First-principles data

tetragonal Hf4Ni15Al (P4/mmm) by r2SCAN+rVV10 (remark: the magnetic order is undecided) → maximum local magnetic moment 0.15 Bohr magnetons, magnetization 0.01 T, magnitude of the spin polarisation P at the Fermi energy 63 %, lowest energy among non-FM spin configurations, referenced to FM 0.0 meV per magnetic atom
triclinic Zn15Hf16WO48 (P1) by DFT (r2SCAN) → maximum local magnetic moment 0.91 Bohr magnetons, magnetization 0.02 T, lowest energy among non-FM spin configurations, referenced to FM 380 meV per magnetic atom
monoclinic Rb8Li8Mg7RuO16 (Cm) by DFT (r2SCAN) → maximum local magnetic moment 2.07 Bohr magnetons, magnetization 0.00 T, lowest energy among non-FM spin configurations, referenced to FM -3 meV per magnetic atom
Sr3Ti3O8 (P4/mmm) by DFT (r2SCAN) (remark: the magnetic order is undecided) → maximum local magnetic moment 0.29 Bohr magnetons, magnetization 0.00 T, magnitude of the spin polarisation P at the Fermi energy 0.00 %, lowest energy among non-FM spin configurations, referenced to FM -4 meV per magnetic atom